First-principles data

formula; symmetry; system; functional; remark; net magnetic moment of the vacancy supercell relative to the pristine supercell [Bohr magnetons]
defect chalcopyrite CdGa2Se4; I-4; neutral Ga vacancy; r2SCAN+rVV10; -; 1
Cu2GeTeSe2; Imm2; neutral Se vacancy; DFT-r2SCAN; -; 0.00
Ta2MnAl3; R-3m; neutral Mn vacancy; DFT-r2SCAN; -; 3.09
TlSmW2O8; C2/m; neutral O vacancy; DFT-r2SCAN; 4f moments left out; 0.00
CuPdS2; P4_2/mmc; neutral Cu vacancy defect (v(Cu)); DFT-r2SCAN; -; 0.00
NiTeO4; P2_1/c; neutral Ni vacancy defect (v(Ni)); r2SCAN+U; -; 0.00
CrCoPt2; P4/mmm; neutral Co vacancy defect (v(Co)); DFT-r2SCAN; -; 1.64
α-KErW2O8; -; neutral O vacancy defect (v(O)); DFT-r2SCAN; 4f moments left out; 0.00
BaAgO2; P4/mmm; neutral O vacancy defect (v(O)); DFT-r2SCAN; -; 0.00
MgPd3Ga2; P-3m1; neutral Ga vacancy defect (v(Ga)); DFT-r2SCAN; -; 0.00
Ba2CdSe3; Pnma; neutral Cd vacancy defect (v(Cd)); r2SCAN+rVV10; -; 0.00
TaVI6; P-31m; neutral Ta vacancy defect (Va(Ta)); DFT-r2SCAN; -; 0.37
Ag2HgGeSe4; Pmn2_1; neutral Se vacancy defect (v(Se)); r2SCAN+rVV10; -; 0.00
La2IrO6; P2_12_12_1; neutral O vacancy defect (v(O)); DFT-r2SCAN; -; 2
LuTaN2; P6_3/mmc; neutral N vacancy defect (v(N)); DFT-r2SCAN; -; 0.98
Ba2W2N5; C2/m; neutral Ba vacancy defect (v(Ba)); DFT-r2SCAN; -; 0.00
YRu4Sn6; I-42m; neutral Y vacancy defect (v(Y)); DFT-r2SCAN; -; 0.00
Lu3Al5O12 garnet; -; neutral O vacancy defect (v(O)); DFT-r2SCAN; -; 0.00
In3AsSe3; Pmm2; neutral Se vacancy defect (v(Se)); DFT-r2SCAN; -; 0.00
Ca5B3N6; Im-3m; neutral N vacancy defect (v(N)); DFT-r2SCAN; -; 0.00
Hf4AlC3; P63/mmc; neutral Al vacancy; DFT-r2SCAN; -; 0.00
SrAlSi5O2N7; P1; neutral N vacancy defect (v(N)); DFT-r2SCAN; -; 1
BaSrCeBiO6; P-1; neutral Bi vacancy; DFT-r2SCAN; -; 1
MgIn2Se4; R-3m; neutral Se vacancy defect (v(Se)); r2SCAN+rVV10; -; 0.00
galena (PbS); Fm-3m; neutral Pb vacancy defect (v(Pb)); r2SCAN+rVV10; -; 0.00
ZnNi2S4; Fd-3m; neutral Zn vacancy defect (v(Zn)); DFT-r2SCAN; -; -2
Mn3Cr2Si3O12 garnet; -; neutral O vacancy defect (v(O)); r2SCAN+U; -; 0.00
CuCd2GaTe4; I-42m; neutral Te vacancy defect (v(Te)); DFT-r2SCAN; -; 0.00
CaLu2ZrN4; Fmm2; neutral N vacancy defect (v(N)); DFT-r2SCAN; -; 0.00
Ac2Ge2Te; R-3m; neutral Te vacancy defect (v(Te)); r2SCAN+rVV10; -; 0.00
Li2Ni3SnO8; C2/m; neutral Ni vacancy defect (v(Ni)); r2SCAN+U; -; -4
HfTiZnN; Cmcm; neutral Zn vacancy defect (v(Zn)); DFT-r2SCAN; -; 0.00